First-principles data

At the r²SCANh level, triclinic Cs4Cu2PdS6 [P-1] shows a calculated bandgap energy of 1.88 eV.

According to GW (G₀W₀@r²SCAN), tetragonal Mg2ThSiN4 [I-42m] (start: r²SCAN) has a calculated bandgap energy of 4.50 eV.

At the HSE06 level, monoclinic CsAg3Se2 [C2/m] shows a calculated bandgap energy of 0.98 eV.

According to HSE06, rhombohedral NaZrTeSe [R3m] has a calculated bandgap energy of 0.00 eV.

At the HSE06 level, hexagonal Ba3MoN3H [P-6m2] shows a calculated bandgap energy of 0.00 eV.

According to G0W0 with spin-orbit coupling, cubic LiBaH3 [Pm-3m] has a calculated bandgap energy of 4.28 eV.

At the HSE06 level, tetragonal AgZnAsO4 [I-4] shows a calculated bandgap energy of 2.99 eV.

According to PBE0, CsNaLi3Cl5 [Pm] has a calculated bandgap energy of 7.22 eV.

At the r2SCAN level, BaSrIn2O5 [P4/mmm] shows a calculated bandgap energy of 0.82 eV.

At the DD-r²SCANH with spin-orbit coupling level, tetragonal LiLaF4 [I4_1/a] shows a calculated bandgap energy of 13.00 eV.

At the HSE06 level, triclinic Hg4SbCl5 [P1] shows a calculated bandgap energy of 1.68 eV.

At the HSE06 level, double perovskite Ba2LuNbO6 shows a calculated bandgap energy of 4.59 eV.